{"compound": "the aqueous cleavage of the Si-N bond of Si(NH2)3-NH2 (a cluster model of silicon nitride) by water (helped by H3PO4)", "system": "3 further explicit waters, etchant at 1 mol/L, associative path", "method": "ωB97M-V/C-PCM//B3LYP-D4", "remark": "this method missed its lab check; ωB97M-V's Si-N barriers are far below those from measured etch rates", "effective activation Gibbs energy at 25 °C (maximum rise above the lowest preceding minimum, reactants included) [kJ mol⁻¹]": 42.8, "per-bond log10 TST rate (rate in s⁻¹) for 1 M etchant at T = 25 °C": 5.3}
{"compound": "aqueous oxidation of the Si-As bond of SiF3-AsH2 (a cluster model of arsenic-doped silicon) by peracetic acid", "system": "microsolvated by 3 additional H2O, c(etchant) = 1 mol/L, oxidation in multiple steps", "method": "PBE0-D3(BJ)/SMD//B3LYP-D4", "remark": "this method missed its lab check", "effective activation Gibbs energy at 25 °C (maximum rise above the lowest preceding minimum, reactants included) [kJ mol⁻¹]": 50.7, "per-bond log10 TST rate (rate in s⁻¹) for 1 M etchant at T = 25 °C": 3.9}